First-principles data

We ran optB88-vdW on ordered CsCaBr2.5Cl0.5 (Amm2) (remark: doubtful: it includes the strain energy of another functional's geometry) and found that its alloy formation enthalpy from the P4/mbm parent compounds CsCaCl3 and CsCaBr3 is -0.098 meV per atom.